B2TaTi (space group Pmc21) was studied in r2SCAN, where its bulk modulus equals 258 GPa. Within Boltzmann equation in PET-MAD, on a structure that the potential relaxed and DFT didn't, AlMgSbTe (space group R3m) (temperature: 300) is found to have a wave-like tunneling fraction of κ_L at 300 K from the Boltzmann transport equation with a machine learning potential of 0.48 %, a relative contribution of four-phonon processes to the scattering of heat-carrying modes at 300 K, from the Boltzmann transport equation with a machine-learned potential of 20.5 %, a Λ at κ_cum/κ_L = 0.5 (MLP-based phonon BTE, 300 K) of 110.2 nm, a κ_ph(300 K) along a from Boltzmann transport with a machine-learned force field of 20.75 W/m·K, a lattice contribution to the thermal conductivity along b at 300 K (Boltzmann transport, ML interatomic potential) of 20.75 W/m·K and a c-axis lattice thermal conductivity at 300 K from the Boltzmann transport equation with a machine-learned potential of 14.38 W/m·K. Within r2SCAN, AuGa2Ge7Ir8Ta9 (100) (space group Imm2) (remark: may be polar) is found to have an E_surf of 2.48 J/m². Within r2SCAN, Ga2GeMgN4 (space group Pc) is found to have a mass density of 5.26 g cm⁻³, a formation energy with respect to competing phases of 15 meV per atom and a crystal binding energy relative to isolated atoms of 4.48 eV atom⁻¹. Within Boltzmann equation in r2SCAN, zirconium germanate (space group I41/amd) (temperature: 300) is found to have a lattice thermal conductivity (κ_xx + κ_yy + κ_zz)/3 at 300 K (r2SCAN, BTE) of 13.92 W/m·K, a lattice thermal conductivity along the least conductive direction at 300 K (BTE, r2SCAN) of 13.04 W/m·K, a κ_ph anisotropy ratio (max/min, 300 K, r2SCAN-BTE) of 1.20, an average frequency-normalised phonon linewidth at 300 K (Boltzmann transport, r2SCAN) of 1.37 % and a proportion of κ_L due to wave-like phonon tunnelling at 300 K (Boltzmann equation, r2SCAN) of 3.67 %. Within HSE06, BrSW (space group F-43m) is found to have a calculated bandgap of 1.93 eV. Within r2SCAN, As3B4P (space group I-42m) is found to have a magnetic moment per atom of 0.00 μB per atom. wurtzite MgTe (space group P63mc) was studied in HSE06+D3, where its calculated smallest direct gap equals 3.57 eV, its mass density equals 3.94 g cm⁻³ and its formation energy with respect to competing phases equals 68 meV per atom. Experimentally, MgTe (P63mc) has a band gap of 3.49 eV (β, wurtzite, direct) and a density of 3.85 g/cm³ (wurtzite).